Simulation summary

Crystal, Space group, Case, Method, Remark, Result
the aqueous equilibrium [Ti(H2O)6]³⁺ + C6H5O7³⁻ ⇌ [Ti(C6H6O7)(OH)(H2O)2] + 3 H2O, -, "ligand, in any protonation state: citrate", r2SCAN-D4/SMD//B3LYP-D4 with no outer waters, the same calculation in ωB97M-V/SMD missed its lab check; the method's mean absolute error on like measurements is 10.1 log units, log stability constant (log₁₀ K) at 25 °C 35.7
SiO2 on the polar faces of 4H-SiC, -, O atom (bonded to 2 Si at 1.61 to 1.62 Å with an angle of 157°; 3.3 Å from the defect's centre; 2.2 Å into the amorphous SiO2 from the interface at the C face (000-1) of 4H-SiC) at a C dangling bond (backed by three Si) with added Cl (charge 0; 0.1 Å into the 4H-SiC from the interface at the C face (000-1) of 4H-SiC) in a stack, HSE06 ΔSCF, atoms' shifts narrowly missed their lab check; one small model of the interface, change in the same atom's O 1s binding energy on introducing the defect -0.27 eV
Sn at the Ru(0001)/N-terminated WC-type TaN(0001) coincidence interface, -, "areal solute density 1/1.01 nm⁻², commensurate 16:13 surface cells, θ = 13.9°, ε(TaN) = 2.2%, 2.2%", DFT-r2SCAN, "this method missed its lab check; an idealized interface, with no sites tried inside the TaN; the fracture surfaces are metastable", "change in ideal work of separation per segregant atom, Rice-Wang thermodynamic model, segregant on the Ru fracture surface (negative if embrittling) -2.04 eV; ΔW_sep per unit area, solute staying with the Ru slab on separation -0.32 J/m²"
dissociation of adsorbed NHNH into 2 adsorbed NH on Ir(100), -, -, RPBE//rev-vdW-DF2, not checked against measurements, "surface reaction energy ΔE, each adsorbate in its own cell -0.46 eV"
diamond cubic silicon, #227, "Au_Si-Ge_Si pair, net magnetization 3 μB (q = 0), 2 μB (q = -1), metastable geometry for q = -1", HISS, the spin is unsure; the pair isn't bound at some charges; such values missed their lab check, emission linewidth at 0 K for electron capture by the 0 charge state 0.11 eV; emission linewidth at 0 K for hole capture by the -1 charge state 0.13 eV
ordered Mg0.25Zn0.75Se, #215, "Au_i, alloy with an ordered atomic arrangement", r2SCAN with HSE06 band edges, "a lower state may be missing; spin-orbit coupling matters here, and is left out; less sure for a partly filled d or f shell; the host's gap may be too narrow", transition level (+/-) above E_v 2.42 eV; transition level (+/-) below E_c 0.22 eV
amorphous oxide of In and Ga in the atomic ratio 1:1, -, "In atom (neighbours O at 2.07, 2.13, 2.14, 2.18, 2.22 and 2.45 Å; nearest metal Ga at 2.99 Å), sample 7, generated by quenching, no defect introduced", r2SCAN ΔSCF, not checked against measurements; a learned potential made the glass, In 3d core-level shift (CLS) from the mean In binding energy in the pristine film -0.18 eV
gaseous BOCl, -, name: chlorooxoboron, G0W0@ωB97X-D3(BJ)//ωB97X-D3(BJ), not checked against measurements, "ionisation energy of occupied level 5, counted from the highest, degenerate levels grouped 27.7 eV; ionisation energy of occupied level 6, counted from the highest, degenerate levels grouped 31.1 eV"
vertically stacked bilayer of HfSSe over HfSe2 (HfSSe ordered Se-Hf-S from below) in AbC CbA stacking, -, "site letters run upward, cations lowercase and anions uppercase, layers constrained to equal in-plane lattice constants", HSE06-D3(BJ) on r2SCAN+rVV10 geometries, "not checked against measurements; sensitive to the layer spacing, which this method didn't relax", ΔE vs. AbC AcB stacking 114.90 meV per unit cell
reaction SiH3N(CH3)2* → SiH2N(CH3)2* + H* on Si-terminated PtSi(011) (axes b < a < c) precovered with 3.8 N(CH3)2 per nm², -, surface cell area 1.58 nm², harmonic transition-state theory on optB88-vdW//rev-vdW-DF2, "the same calculation in rev-vdW-DF2 missed its lab check on clean surfaces' barriers; any barrier to entering the layer is left out; may be too fast, as any rise to the separated fragments isn't counted", "log10 of the reactive sticking probability at 300 °C, assuming no blocking by the layer -5.6"
gas-phase ligand-exchange reaction Sn(C2H5)2(CH3)2 + Zn(C2H5)2 → Sn(C2H5)3(CH3) + Zn(C2H5)(CH3), -, -, r2SCAN-D4//ωB97X-D3(BJ), not checked against measurements, ΔH_r(T = 298 K) -7.7 kJ mol⁻¹
amorphous oxide of In and Zn in the atomic ratio 1:2, -, "O atom (bonded to 2 In and 2 Zn; 3.60 Å from the defect) at interstitial H (charge +1; as a hydroxyl; nearest metals Zn at 2.3 Å, Zn at 2.5 Å, In at 2.7 Å, In at 2.7 Å and In at 2.7 Å)", HSE06 on r2SCAN geometries, such values missed their lab check; a learned potential made the glass, ¹⁷O quadrupolar coupling constant C_Q -3.85 MHz
the reaction HfCp(NH)Cl* → HfCp(NH)* + Cl* on Hf/N-terminated HfN(100), -, -, r2SCAN+rVV10//rev-vdW-DF2, the same calculation in rev-vdW-DF2 missed its lab check, transition-state energy relative to the adsorbed reactant 0.67 eV
gallium antimonide, #216, "under uniaxial tension along [111], all other stress components relaxed", DFT-r2SCAN, -, length of the most stretched Ga–Sb bond at 12.5% tensile strain 2.931 Å
Ti5Si3, P63/mcm, "Hf migration by the vacancy mechanism, on Ti's site, paired with a vacancy of Ti, rich limits set by the pure elements or spontaneous vacancies, ignoring other compounds", DFT-r2SCAN, this method missed its lab check; a structure wasn't relaxed in its final electronic state; diffusion in real samples may be far faster, diffusion activation energy at the equilibrium vacancy concentration under Ti-rich conditions 5.77 eV; diffusion activation energy at the equilibrium vacancy concentration under Si-rich conditions 4.47 eV
wurtzite ZnO, P63mc, "C on O's site, net spin 1 μB at charge +3 and 0 μB at charge +2, in a metastable form at charge +3", DD-r2SCAN + one-dimensional multiphonon theory with HSE06 coupling, "one charge is never the lowest (negative U); from an extrapolated curve; such values missed their lab check badly, and real capture can be far faster", "electron capture cross-section σ_n at 300 K via direct multiphonon emission, defect charge q = +3 before capture 2.3e-14 cm²"
amorphous Ga-Zn oxide (Ga:Zn = 2:1), -, "O atom (bonded to 1 Ga and 3 Zn; 3.72 Å from the defect) at interstitial H (charge -1; as H on metal; nearest metals Ga at 1.6 Å, Zn at 1.8 Å, Ga at 3.0 Å, Ga at 3.1 Å and Ga at 3.2 Å)", DFT-r2SCAN, "such values missed their lab check; a learned potential made the glass; usually not the lowest form at this charge; includes a lasting rearrangement of the glass; the sign means little, as η is near 1", ¹⁷O quadrupolar coupling constant C_Q -3.24 MHz; η_Q 0.90
epi-Si0.5Ge0.5 on (001) Si with no strain relaxation, -, "Si vacancy (charge -1; spin moment 1 μB; 0.7 Å into the Si0.5Ge0.5 from the interface; nearest its centre are Si at 2.0 Å, Si at 2.0 Å and Ge at 2.0 Å) in a stack", PBEsol on HSE06 geometries, atoms' shifts narrowly missed their lab check; one small model of the interface, "initial-state ΔBE(Si 2p) due to the defect (avg. of 2 atoms, 2.0 Å from defect center) 0.28 eV; initial-state Ge 2p binding energy shift due to the defect, for a single atom 2.0 Å from the defect centre -0.51 eV; initial-state Ge 2p binding energy shift due to the defect, for a single atom 2.1 Å from the defect centre -0.52 eV; initial-state ΔBE(Ge 2p) due to the defect (avg. of 2 atoms, 3.5 Å from defect center) -0.09 eV; initial-state Si 2p binding energy shift due to the defect, for a single atom 3.7 Å from the defect centre -0.15 eV; initial-state Ge 2p binding energy shift due to the defect, for a single atom 3.7 Å from the defect centre -0.26 eV"
amorphous phase of GeSe, -, "reaction Ge-Se + NH3 → Ge-NH2 + H-Se of one molecule with one Ge-Se bond, single reaction site picked for a low TS: breaking bond 2.5 Å, first shell of attacked Ge 2 Se, first shell of leaving Se 2 Ge, angle at leaving atom 93°", r2SCAN+rVV10, this method missed its lab check on reaction energies; a learned potential made the glass; the attacked bond doesn't fully break, reaction energy relative to the gas-phase molecule and the pristine glass (negative = exothermic) 1.07 eV
"SnO2(110) (rutile, initially clean) + 0.8 HBr(ads) per nm²", -, 1.29 nm² surface cell, RPBE//r2SCAN+rVV10, sensitive to the slab's thickness, "change in the vacuum level from the unmodified surface, with potentials aligned deep in the slab -0.02 eV"
bare gold (111) substrate, -, "band of the rock of CH3 bonded to N (the highest in wavenumber of 4 such; one mode per cell) at the reacting site after the step SiMe3(NMe2) → SiMe3* + NMe2*, cell area 1.2 nm²", rev-vdW-DF2, such values missed their lab check in r2SCAN+rVV10; the real surface's full reconstruction is left out; the product may have lower forms, harmonic wavenumber 1164 1/cm
non-crystalline In–Ga–Zn oxide with [In]:[Ga]:[Zn] = 1:1:2, -, "O atom (bonded to 1 Ga and 2 Zn; 2.91 Å from the defect) at interstitial H (charge -1; as H on metal; nearest metals Zn at 1.7 Å, In at 2.0 Å, In at 2.8 Å, Zn at 3.1 Å and Ga at 3.4 Å)", DFT-r2SCAN, "not checked against measurements; a learned potential made the glass; usually not the lowest form at this charge; without the cell's charged background, about 0.2 eV higher per unit of positive charge; with the core hole its sign may differ", initial-state contribution to the O 1s binding energy shift from the average over O atoms in the defect-free film -0.66 eV; initial-state chemical shift of the O 1s XPS binding energy from the same atom's defect-free value -0.15 eV
CH2-bridged OSG (SiCOH) with CH2 at 25% of the bridging sites (modeled as Si32C16O48H32), -, "one HF molecule, at one cell's bottleneck, in a ring of 8 Si, 2 C and 6 O atoms, centred 2.17 Å from the nearest atom of the undisturbed glass, closest contact H to O 1.57 Å, at the transition state", r2SCAN+rVV10, the glass is a bond-switching model, harmonic wavenumber ν̃ of the highest-frequency guest mode in a rigid glass matrix 3380 1/cm; 2nd highest harmonic frequency from the guest-only partial Hessian 910 1/cm; 3rd highest harmonic eigenfrequency of the guest with the glass immobilised 680 1/cm; 4th highest harmonic frequency of the guest (host atoms fixed) 310 1/cm; 5th highest harmonic frequency of the guest (host atoms fixed) 210 1/cm
Ru, P63/mmc, "cleavage through a sheet of Y on Ru sites in the (0001) plane, 3.95 Y per nm² or 1 per 4 primitive cells of the plane, neutral cell, cut between atomic planes 2.13 Å apart, with Y on the relaxed surface after cleaving", DFT-r2SCAN, -, QTAIM atomic charge q(Y) 1.54 e; nearest Y–Ru separation 2.869 Å; vertical position of Y with respect to the outermost host atom (positive outward) 0.96 Å